DFT results

SnGe$_7$Si$_4$ (P1) by r2SCAN+rVV10 (remark: doubtful: it includes the strain energy of another functional's geometry) => formation energy from the elements 0.04 eV per atom
Sn2PbSi5 (P-42m) by GGA-PBEsol => volume 25.5 Å3/atom
Te$_2$AsPSe (C2/m) by LDA (remark: doubtful: the gap is so narrow that the bands may be inverted) => m$_h$* (harmonic average over directions) 0.191 m0
AgLiB$_2$S$_4$ (I$\bar{4}$) by MACE-MPA-0 (machine-learned potential) => volume 15.5 Å3/atom